DFT results

| crystal | symmetry | theory | avg. distance from Zn to its 13 NNs [Å] | avg. distance from Cd to its 13 NNs [Å] |
|---|---|---|---|---|
| monoclinic Cd3 Mn3 Sc2 Zn1 | Cm, monoclinic | r²SCAN | 2.951 | 2.977 |